According to RPBE//rev-vdW-DF2, the reaction Rh(acac)(CO)2* → Rh(CO)2* + acac* on Rh(111) precovered with 5.1 C2H5 per nm² (1.57 nm² cell, acac: acetylacetonate) (remark: the barrier may be too high, as the path starts above the reactants' lowest state; a lower path may have been missed) has an energy of the activated complex relative to the reactant in the gas phase of 4.74 eV.
According to r2SCAN+rVV10//rev-vdW-DF2, the reaction AlH3(N(CH3)3)* → AlH3* + N(CH3)3* on Mo(110) precovered with 2.3 (Cp) per nm² (A = 1.75 nm²) (remark: the same calculation in rev-vdW-DF2 missed its lab check on clean surfaces' barriers) has an energy of the activated complex relative to the reactant in the gas phase of -2.53 eV.